ZrHfCN [P4/mmm]; GGA-PBEsol; mass density 10.19 g/cm³; mean NN distance 2.289 Å; cell length a 3.244 Å; cell parameter along the c axis 4.578 Å; mean distance d_avg of the 6 nearest atoms from the Zr site 2.292 Å
MoSiC2 [P-4m2]; GGA-PBEsol; ΔHf 0.42 eV per atom